Relaxed structures from a DFT study of interstitial O near the interface of amorphous ZrO2 on amorphous Al2O3

They can include metastable forms and reference structures, such as a clean host or a free molecule. Learned potentials proposed many of the starting structures, and made any amorphous part.

A periodic cell (Al52O159Zr40, charge -1, net moment 1 μB), relaxed in r2SCAN:
251
Lattice="11 0 0 0 11 0 0 0 23.5601" pbc="T T T"
Al 3.293 7.086 0.077
O 0.724 4.472 0.158
Zr 0.027 6.522 0.156
Zr 4.628 2.183 0.402
Zr 1.114 9.43 0.373
O 2.311 0.122 0.539
O 9.615 3.059 0.532
O 3.722 5.356 0.543
O 7.128 7.247 0.458
Zr 8.14 1.747 0.802
O 10.125 8.252 1.04
Zr 8.078 8.893 1.046
Zr 4.524 9.919 1.046
O 1.662 7.501 1.298
O 4.395 7.688 1.423
O 8.638 10.898 1.369
O 0.889 1.929 1.648
O 7.423 4.967 1.587
O 6.348 9.775 1.753
Zr 5.329 5.716 1.917
O 4.359 0.992 1.972
O 5 3.6 1.988
O 10.27 5.829 2.11
Zr 0.067 3.788 2.208
O 0.765 9.796 2.369
O 6.97 1.552 2.547
Zr 2.118 0.547 2.712
O 3.326 9.79 2.669
Zr 10.668 8.002 3.064
O 8.55 8.88 3.095
Zr 2.986 7.843 3.265
O 1.566 4.197 3.35
Zr 8.303 5.302 3.397
O 3.916 6.041 3.407
O 6.645 6.665 3.383
Zr 7.49 10.741 3.488
Zr 5.25 2.337 3.574
O 9.527 3.592 3.567
O 1.262 7.008 4.017
O 9.183 0.732 4.062
O 3.331 1.576 4.062
O 6.967 3.869 4.172
O 1.058 0.719 4.441
O 9.442 6.897 4.384
O 6.088 9.489 4.411
O 4.465 3.848 4.695
Zr 2.74 4.917 4.812
Zr 7.521 7.91 4.85
O 10.908 8.937 4.945
Zr 8.433 2.461 5.005
O 6.619 1.344 5.096
O 3.497 8.364 5.109
O 8.435 9.774 5.537
Zr 10.446 10.839 5.457
O 7.616 5.932 5.652
Zr 2.46 1.338 5.899
Zr 5.911 4.731 5.967
O 2.04 3.338 6.064
Zr 0.027 7.12 6.077
Zr 4.852 9.405 6.116
O 4.277 0.38 6.187
O 10.017 1.845 6.239
O 10.381 5.174 6.429
O 1.734 5.894 6.358
O 4.226 5.834 6.512
O 6.592 8.277 6.636
O 7.84 3.473 6.656
O 1.398 10.871 6.786
O 5.057 3.193 7.089
Zr 5.886 1.39 7.431
O 1.162 8.115 7.448
Zr 8.573 5.273 7.538
Zr 7.903 9.695 7.538
O 9.987 10.38 7.465
Zr 0.876 4.189 7.598
O 9.372 7.401 7.606
O 7.888 0.807 7.723
O 6.516 5.246 7.94
Zr 2.937 6.896 7.858
O 3.816 8.758 7.92
O 5.9 10.328 7.896
O 0.966 2.181 8.236
Zr 9.729 1.637 8.295
Zr 0.736 9.865 8.423
O 9.973 3.828 8.488
O 3.985 0.977 8.73
O 1.405 5.723 8.84
O 3.135 3.587 9.049
Zr 5.074 4.241 8.953
O 6.209 2.441 9.221
O 4.3 6.141 9.355
O 8.405 9.338 9.502
Zr 4.326 10.053 9.49
O 10.685 0.379 9.645
O 8.636 5.69 9.583
Zr 2.389 1.877 9.693
O 2.196 10.487 9.796
Zr 9.432 7.552 9.936
O 0.15 8.611 10.051
O 5.823 8.556 10.147
O 9.023 2.256 10.16
O 2.501 7.612 10.165
O 5.796 0.017 10.624
O 0.908 3.971 10.666
Zr 9.593 4.153 10.677
Zr 1.563 5.944 10.938
O 5.501 4.088 11.035
Zr 4.518 7.291 11.019
Zr 5.761 1.944 11.123
Zr 7.261 9.693 11.183
O 10.502 6.195 11.322
O 3.788 1.786 11.392
Zr 10.137 0.957 11.507
Zr 1.644 9.204 11.522
O 3.758 9.229 11.487
O 1.332 1.561 11.637
O 8.418 7.957 11.633
O 8.105 0.488 11.929
O 8.152 4.438 12.11
O 3.264 5.968 12.165
O 6.161 6.597 12.195
O 10.253 2.879 12.309
Al 0.958 3.305 12.315
Al 6.446 4.856 12.265
O 10.944 10.19 12.297
O 1.278 7.471 12.657
Al 2.776 1.332 12.828
O 6.432 2.216 13.009
Al 7.497 7.407 13.126
O 0.784 4.955 13.185
Al 10.742 6.492 13.21
O 6.907 9.174 13.166
O 2.107 10.57 13.337
O 2.247 2.966 13.518
Al 8.048 1.411 13.551
O 8.943 6.328 13.701
O 4.229 0.699 13.789
O 9.773 0.835 13.807
Al 2.87 6.577 13.816
O 6.563 4.665 14.032
Al 0.291 10.783 14.027
Al 8.33 4.6 14.138
O 3.495 8.242 14.179
Al 5.573 1.587 14.44
Al 3.55 10.072 14.388
O 8.604 2.882 14.464
O 4.459 5.971 14.616
O 6.985 0.52 14.738
Al 1.545 4.101 14.835
O 0.121 7.306 14.805
Al 6.829 9.749 14.845
O 6.726 7.406 14.925
O 0.826 1.28 15.029
Al 10.192 2.194 15.058
Al 4.887 7.632 15.214
Al 5.384 4.679 15.314
O 2.132 5.748 15.257
O 10.813 3.905 15.422
O 5.149 9.552 15.441
O 10.757 9.815 15.379
O 5.161 2.892 15.563
O 8.203 9.226 15.826
O 2.995 10.796 15.918
O 8.369 5.191 15.97
Al 8.099 7.383 16.125
Al 2.134 1.333 16.215
O 2.345 3.172 16.175
Al 0.072 8.378 16.399
O 9.607 1.269 16.469
Al 9.363 10.439 16.531
Al 10.18 5.2 16.601
O 9.806 7.095 16.578
O 4.297 7.399 16.869
Al 2.231 6.237 16.98
O 5.811 4.901 17.074
Al 4.308 10.312 17.143
O 5.225 0.771 17.324
Al 5.451 2.439 17.314
O 1.599 7.907 17.27
O 7.199 2.841 17.532
Al 7.601 4.639 17.5
O 0.674 5.497 17.503
Al 8.483 1.663 17.733
O 7.274 7.182 17.698
O 10.378 9.663 17.754
O 8.027 10.978 17.811
O 2.427 1.521 17.928
Al 2.486 3.367 17.962
Al 5.554 7.655 18.046
O 9.546 4.349 18.095
O 3.148 5.17 18.081
O 5.53 9.39 18.203
O 2.95 10.05 18.369
O 4.353 3.153 18.588
Al 4.854 4.978 18.643
Al 2.079 8.632 18.82
Al 6.926 10.201 18.903
O 1.109 3.531 19.121
Al 0.098 5.044 19.2
O 7.578 5.104 19.234
O 9.103 2.052 19.307
Al 2.629 0.474 19.435
O 5.254 6.577 19.379
Al 7.99 6.932 19.444
Al 10.658 10.336 19.359
O 0.808 0.604 19.728
O 9.718 6.784 19.666
O 7.672 8.81 19.705
Al 8.777 3.823 19.771
O 0.65 8.957 19.825
O 3.007 7.904 20.134
O 1.103 6.208 20.152
O 6.671 0.4 20.256
Al 0.937 2.284 20.37
O 5.309 4.407 20.445
O 2.696 1.975 20.456
O 9.421 10.763 20.53
Al 3.934 3.18 20.567
Al 10.989 7.524 20.587
Al 8.236 1.258 20.691
O 10.218 4.205 20.743
O 3.704 10.607 20.749
O 7.781 3.016 21.026
Al 2.667 6.29 20.986
Al 5.686 6.051 21.176
O 7.24 6.917 21.16
O 2.947 4.5 21.324
Al 5.243 0.244 21.42
Al 7.227 8.651 21.412
Al 3.921 8.848 21.365
O 5.025 2.187 21.581
O 5.632 9.321 21.657
Al 6.337 3.432 21.839
O 4.288 6.921 21.925
O 0.416 2.385 22.09
O 0.051 8.029 22.291
Al 9.516 10.606 22.283
O 8.461 0.998 22.457
Al 10.317 3.817 22.566
O 6.348 5.041 22.592
O 8.395 9.273 22.568
O 1.935 6.321 22.653
O 9.393 5.461 22.952
O 3.104 8.877 23.048
O 0.054 10.919 23.043
Al 2.473 4.508 23.095
O 5.099 0.293 23.202
O 2.754 2.736 23.409
Al 1.253 1.501 23.467
O 6.563 2.66 23.486
Al 7.718 5.678 23.514

A periodic cell (Al52O159Zr40, charge +2), relaxed in r2SCAN:
251
Lattice="11 0 0 0 11 0 0 0 23.5601" pbc="T T T"
O 0.719 4.508 0.103
Zr 0.028 6.533 0.17
Zr 1.131 9.466 0.276
Zr 4.617 2.235 0.414
O 2.33 0.139 0.506
O 9.608 3.087 0.502
O 3.854 5.359 0.49
O 6.954 7.167 0.542
Zr 8.107 1.798 0.778
O 9.872 8.151 0.991
Zr 7.928 8.853 0.997
Zr 4.414 9.995 1.027
O 1.369 7.643 1.439
O 4.308 7.735 1.435
O 8.503 10.91 1.385
O 0.842 1.908 1.624
O 7.454 4.926 1.568
O 6.225 9.76 1.765
Zr 5.404 5.74 1.891
O 4.329 1.023 1.99
O 5.003 3.629 2.039
Zr 10.993 3.767 2.132
O 10.194 5.735 2.081
O 0.586 9.956 2.238
O 6.968 1.626 2.59
Zr 2.015 0.579 2.739
O 3.201 9.811 2.689
Zr 10.64 8.182 2.9
O 1.661 4.277 2.992
O 8.475 8.951 3.09
Zr 2.968 7.86 3.242
Zr 8.358 5.322 3.338
Zr 7.413 10.759 3.334
O 3.947 6.085 3.371
O 6.689 6.65 3.383
Zr 5.187 2.325 3.588
O 9.536 3.556 3.612
O 1.191 7.053 3.92
O 3.268 1.591 4.09
O 7.001 3.932 4.228
O 8.99 0.649 4.314
O 9.435 6.961 4.317
O 0.976 0.718 4.494
Zr 2.718 4.846 4.537
O 6.114 9.601 4.476
O 4.454 3.835 4.738
O 10.98 9.049 4.806
Zr 7.49 7.924 4.876
Zr 8.357 2.498 5.058
O 6.464 1.516 5.224
O 3.441 8.309 5.174
Zr 10.398 10.802 5.546
O 1.741 3.344 5.616
Zr 0.094 7.132 5.728
O 7.559 6 5.774
O 8.603 9.443 5.809
Zr 2.379 1.407 5.952
Zr 5.897 4.715 5.984
O 1.673 5.835 6.051
Zr 4.81 9.441 6.12
O 4.21 0.415 6.263
O 10.067 1.98 6.324
O 4.225 5.875 6.432
O 10.199 5.406 6.474
O 6.456 8.277 6.642
O 7.725 3.498 6.746
O 1.424 10.815 6.799
O 4.899 3.23 7.208
Zr 0.692 4.113 7.189
O 0.996 8.039 7.334
Zr 5.834 1.377 7.401
Zr 2.905 6.892 7.5
Zr 8.453 5.307 7.631
O 10.037 10.416 7.607
O 7.854 0.724 7.684
Zr 7.894 9.471 7.695
O 1.591 2.34 7.926
O 3.677 8.763 7.939
O 5.859 10.314 7.926
O 6.391 5.326 8.039
O 8.878 7.474 8.02
Zr 9.587 1.565 8.284
Zr 0.871 9.839 8.375
O 9.997 3.74 8.464
O 1.558 5.46 8.47
O 3.987 0.979 8.859
Zr 5.089 4.177 9.015
O 6.191 2.418 9.238
O 3.915 6.197 9.386
Zr 4.366 10.039 9.479
O 0.067 0.698 9.555
O 8.555 5.53 9.716
O 8.684 9.472 9.711
Zr 2.26 1.733 9.768
O 3.223 3.686 9.796
O 2.228 10.415 9.88
Zr 9.355 7.385 10.036
O 1.639 7.681 10.066
O 0.337 8.378 10.094
O 5.985 8.495 10.055
O 8.998 2.145 10.191
Zr 2.078 5.302 10.403
O 0.873 3.644 10.604
Zr 9.644 4.022 10.671
O 5.823 10.952 10.711
Zr 4.757 7.192 10.98
Zr 5.676 1.901 11.141
O 5.642 4.107 11.075
O 10.728 6.002 11.079
Zr 7.349 9.712 11.222
O 3.748 8.912 11.273
O 3.748 1.642 11.44
Zr 10.217 0.885 11.507
O 8.356 7.831 11.684
Zr 1.685 9.09 11.73
O 1.343 1.408 11.783
O 8.22 0.414 11.988
O 3.211 6.162 11.995
O 10.284 2.787 12.338
O 8.327 4.505 12.268
O 6.185 6.516 12.263
O 10.986 10.099 12.28
Al 1.017 3.145 12.361
Al 6.593 4.781 12.351
Al 0.075 6.237 12.798
Al 2.816 1.231 12.922
O 6.489 2.165 12.982
O 1.222 7.536 13.007
O 1.033 4.809 13.087
Al 7.344 7.503 13.192
O 6.822 9.219 13.166
O 2.166 10.46 13.4
Al 8.113 1.301 13.594
O 2.32 2.856 13.579
O 4.301 0.616 13.797
O 9.852 0.73 13.844
Al 2.818 6.596 13.75
O 9.709 5.948 13.922
O 6.668 4.644 14.116
O 3.561 8.226 14.122
Al 0.331 10.675 14.105
Al 8.457 4.451 14.224
O 8.837 7.081 14.163
Al 5.629 1.544 14.431
O 8.653 2.748 14.522
Al 3.617 10.041 14.489
O 4.393 5.855 14.567
O 7.007 0.46 14.765
Al 1.613 4.102 14.844
Al 6.791 9.68 14.913
O 6.614 7.484 14.953
O 0.884 1.192 15.066
Al 10.275 2.118 15.09
O 1.995 5.865 15.228
Al 4.831 7.547 15.21
Al 5.39 4.615 15.322
O 10.876 3.851 15.392
O 10.84 9.615 15.405
O 5.115 9.544 15.523
O 5.21 2.807 15.596
O 8.22 9.208 15.835
O 8.449 5.184 15.957
Al 8.245 7.33 16.01
O 3.065 10.86 15.966
Al 2.179 1.369 16.248
O 2.407 3.209 16.184
O 9.684 1.226 16.505
O 9.981 7.08 16.507
Al 10.271 5.209 16.594
Al 9.311 10.43 16.568
Al 0.052 8.452 16.727
O 4.244 7.297 16.851
Al 2.309 6.279 16.993
O 5.833 4.91 17.053
Al 4.323 10.326 17.206
Al 5.515 2.396 17.374
O 1.628 7.927 17.361
O 7.252 2.879 17.539
Al 7.634 4.712 17.501
O 0.759 5.484 17.517
O 5.331 0.713 17.563
O 7.355 7.117 17.608
Al 8.535 1.695 17.732
O 8.012 0.023 17.782
O 10.343 9.71 17.827
O 2.454 1.564 17.952
Al 2.512 3.41 17.982
Al 5.608 7.589 17.953
O 9.589 4.39 18.096
O 3.183 5.177 18.106
O 5.501 9.307 18.171
O 2.952 10.089 18.401
O 4.389 3.152 18.588
Al 4.889 4.965 18.637
Al 6.822 10.289 18.817
Al 2.121 8.669 18.889
O 1.138 3.558 19.142
Al 0.131 5.066 19.205
O 9.147 2.058 19.315
O 7.608 5.132 19.252
O 5.316 6.577 19.332
Al 8.022 6.988 19.398
Al 10.668 10.382 19.43
Al 2.643 0.522 19.457
O 9.747 6.868 19.643
O 7.642 8.877 19.599
O 0.821 0.641 19.746
Al 8.796 3.839 19.759
O 0.673 8.998 19.861
O 1.1 6.229 20.22
O 3.035 7.913 20.168
O 6.669 0.427 20.253
Al 0.941 2.317 20.38
O 5.313 4.423 20.434
O 2.7 2.01 20.491
Al 3.936 3.215 20.583
Al 10.997 7.561 20.613
O 9.412 10.772 20.574
Al 8.239 1.269 20.683
O 10.229 4.239 20.731
O 3.713 10.649 20.762
O 7.8 3.021 21.017
Al 2.681 6.308 21.008
Al 5.772 6.073 21.105
O 7.284 7.002 21.128
Al 7.23 8.74 21.302
Al 3.961 8.903 21.337
Al 5.254 0.295 21.431
O 2.956 4.537 21.357
O 5.025 2.221 21.602
O 5.647 9.382 21.658
Al 6.35 3.454 21.811
O 4.383 6.945 21.883
O 0.405 2.403 22.09
O 0.096 8.081 22.326
Al 9.472 10.62 22.324
O 8.418 1.013 22.474
Al 10.321 3.854 22.526
O 6.419 5.066 22.52
O 8.333 9.286 22.572
O 2.022 6.398 22.742
O 9.396 5.506 22.931
O 3.145 8.889 23.033
O 0.025 10.947 23.046
Al 2.495 4.546 23.122
O 5.101 0.343 23.224
Al 1.256 1.527 23.448
O 2.741 2.773 23.442
O 6.549 2.723 23.498
Al 7.729 5.685 23.498
Al 3.531 7.082 23.5

A periodic cell (Al52O159Zr40), relaxed in r2SCAN:
251
Lattice="11 0 0 0 11 0 0 0 23.5601" pbc="T T T"
O 0.726 4.514 0.102
Zr 0.035 6.543 0.176
Zr 1.127 9.477 0.303
Zr 4.624 2.247 0.43
O 2.326 0.15 0.487
O 9.611 3.092 0.506
O 3.86 5.358 0.48
O 6.984 7.176 0.53
Zr 8.109 1.8 0.786
O 9.905 8.179 0.991
Zr 7.943 8.866 1.011
Zr 4.431 9.997 1.017
O 1.391 7.632 1.439
O 4.334 7.73 1.418
O 8.525 10.92 1.367
O 0.852 1.928 1.621
O 7.461 4.929 1.585
O 6.24 9.773 1.757
Zr 5.411 5.74 1.903
O 4.312 1.028 1.985
O 5.005 3.632 2.038
O 10.209 5.763 2.083
Zr 0.001 3.786 2.153
O 0.594 9.952 2.244
O 6.936 1.61 2.552
O 3.191 9.811 2.632
Zr 2.029 0.593 2.74
Zr 10.645 8.157 2.925
O 1.66 4.297 3.012
O 8.487 8.959 3.077
Zr 2.975 7.859 3.216
Zr 8.35 5.335 3.386
O 3.956 6.084 3.363
O 6.689 6.676 3.363
Zr 7.424 10.778 3.37
Zr 5.182 2.328 3.611
O 9.544 3.581 3.622
O 1.215 7.035 3.939
O 3.272 1.592 4.097
O 6.996 3.933 4.224
O 9.024 0.69 4.256
O 9.457 6.974 4.322
O 0.97 0.734 4.462
O 6.113 9.61 4.46
Zr 2.724 4.87 4.574
O 4.457 3.856 4.741
O 10.993 9.043 4.816
Zr 7.509 7.946 4.867
Zr 8.363 2.504 5.068
O 3.455 8.384 5.079
O 6.476 1.492 5.17
Zr 10.4 10.817 5.549
O 1.753 3.354 5.615
O 7.595 6 5.713
O 8.579 9.518 5.732
Zr 0.155 7.151 5.774
Zr 2.342 1.382 5.975
Zr 5.901 4.758 5.999
O 1.732 5.856 6.113
Zr 4.8 9.432 6.12
O 4.184 0.402 6.248
O 10.07 1.965 6.308
O 10.253 5.422 6.462
O 4.256 5.929 6.45
O 6.473 8.276 6.614
O 7.796 3.519 6.734
O 1.322 10.832 6.777
O 4.945 3.256 7.201
Zr 0.739 4.13 7.22
Zr 5.793 1.373 7.428
O 1.058 8.031 7.38
O 7.815 0.769 7.616
Zr 8.506 5.346 7.624
O 9.956 10.437 7.598
Zr 2.935 6.864 7.667
Zr 7.87 9.523 7.654
O 1.613 2.339 7.906
O 3.738 8.737 7.925
O 5.851 10.311 7.915
O 6.461 5.318 7.999
O 8.93 7.524 7.956
Zr 9.538 1.608 8.275
O 10.032 3.752 8.447
Zr 0.743 9.82 8.44
O 1.608 5.421 8.525
O 3.974 0.986 8.814
Zr 5.159 4.19 9.037
O 6.197 2.375 9.239
O 4.131 6.04 9.392
O 0.013 0.742 9.53
Zr 4.327 10.058 9.489
O 8.493 9.514 9.646
O 8.627 5.571 9.673
Zr 2.268 1.756 9.76
O 3.282 3.625 9.789
O 2.199 10.413 9.8
Zr 9.406 7.512 10.007
O 0.088 8.679 10.047
O 5.83 8.512 10.111
O 8.963 2.202 10.173
O 2.347 7.406 10.269
Zr 2.192 5.301 10.477
O 0.88 3.671 10.617
O 5.815 10.991 10.641
Zr 9.663 4.068 10.66
Zr 4.488 7.3 11.023
O 5.705 4.052 11.082
O 10.729 6.066 11.088
Zr 5.673 1.91 11.163
Zr 7.255 9.702 11.208
O 3.744 1.588 11.435
O 3.715 9.151 11.428
Zr 10.19 0.855 11.487
Zr 1.61 8.989 11.535
O 1.328 1.393 11.745
O 8.323 7.866 11.653
O 8.191 0.406 11.974
O 3.332 5.912 12.166
O 6.091 6.573 12.243
O 10.257 2.756 12.324
Al 0.99 3.117 12.348
O 8.312 4.565 12.261
Al 6.567 4.871 12.327
O 10.959 10.095 12.288
Al 0.088 6.237 12.795
Al 2.786 1.169 12.899
O 6.475 2.123 13.011
O 1.289 7.487 12.991
O 0.962 4.761 13.118
Al 7.305 7.512 13.143
O 6.793 9.23 13.181
O 2.125 10.446 13.408
Al 8.096 1.281 13.59
O 2.291 2.812 13.567
O 4.282 0.594 13.806
Al 2.832 6.561 13.788
O 9.822 0.706 13.862
O 9.719 5.954 13.934
O 6.646 4.643 14.094
O 8.776 7.036 14.149
Al 0.328 10.642 14.068
Al 8.44 4.453 14.187
O 3.571 8.19 14.157
Al 5.614 1.507 14.442
O 8.641 2.75 14.505
Al 3.577 10.014 14.463
O 4.39 5.842 14.681
O 7.002 0.443 14.795
Al 1.589 4.069 14.825
Al 6.777 9.659 14.923
O 6.605 7.498 14.963
O 0.858 1.174 15.073
Al 10.256 2.099 15.077
O 1.973 5.832 15.237
Al 4.83 7.535 15.248
Al 5.404 4.588 15.333
O 10.864 3.824 15.42
O 10.823 9.607 15.404
O 5.102 9.542 15.547
O 5.22 2.78 15.617
O 8.211 9.201 15.851
O 8.434 5.163 15.955
Al 8.229 7.324 15.994
O 3.055 10.842 15.965
Al 2.165 1.35 16.231
O 2.402 3.192 16.175
O 9.677 1.226 16.51
O 9.965 7.068 16.498
Al 10.26 5.193 16.579
Al 9.313 10.428 16.551
Al 0.037 8.443 16.717
O 4.229 7.312 16.893
Al 2.295 6.26 16.988
O 5.838 4.891 17.069
Al 4.321 10.307 17.19
Al 5.518 2.377 17.389
O 1.612 7.913 17.356
Al 7.635 4.704 17.507
O 0.742 5.478 17.521
O 5.328 0.694 17.598
O 7.252 2.868 17.569
O 7.348 7.114 17.612
Al 8.543 1.689 17.742
O 8.016 0.021 17.791
O 10.338 9.706 17.824
O 2.449 1.551 17.942
Al 2.504 3.393 17.969
Al 5.606 7.59 17.971
O 9.582 4.384 18.099
O 3.174 5.161 18.102
O 5.494 9.303 18.191
O 2.948 10.078 18.398
O 4.384 3.142 18.595
Al 4.882 4.958 18.635
Al 6.81 10.299 18.813
Al 2.118 8.657 18.878
O 1.131 3.547 19.138
Al 0.128 5.059 19.201
O 9.165 2.054 19.323
O 7.611 5.136 19.258
O 5.307 6.566 19.338
Al 2.644 0.514 19.447
Al 8.023 6.994 19.394
Al 10.664 10.373 19.427
O 9.746 6.873 19.643
O 7.641 8.887 19.598
O 0.821 0.63 19.744
Al 8.796 3.838 19.761
O 0.673 8.991 19.854
O 1.102 6.224 20.213
O 3.033 7.913 20.166
O 6.672 0.428 20.259
Al 0.939 2.307 20.377
O 5.312 4.42 20.436
O 2.698 2.003 20.483
Al 3.933 3.209 20.579
Al -0.001 7.557 20.613
O 9.417 10.769 20.579
Al 8.243 1.267 20.684
O 10.226 4.243 20.735
O 3.716 10.649 20.756
O 7.789 3.016 21
Al 2.683 6.306 21.004
Al 5.78 6.07 21.105
O 7.281 7.01 21.115
O 2.953 4.535 21.348
Al 7.232 8.746 21.303
Al 3.959 8.905 21.336
Al 5.254 0.301 21.433
O 5.025 2.221 21.593
O 5.646 9.383 21.658
Al 6.349 3.453 21.81
O 4.387 6.942 21.877
O 0.409 2.407 22.087
O 0.096 8.075 22.321
Al 9.47 10.625 22.333
O 8.424 1.024 22.47
Al 10.327 3.86 22.537
O 6.439 5.068 22.514
O 8.333 9.291 22.57
O 2.028 6.399 22.734
O 9.402 5.507 22.935
O 3.15 8.888 23.029
O 0.025 10.948 23.045
Al 2.5 4.549 23.12
O 5.109 0.355 23.221
O 2.75 2.778 23.434
Al 1.26 1.535 23.451
O 6.553 2.726 23.488
Al 7.74 5.678 23.52
Al 3.537 7.082 23.496
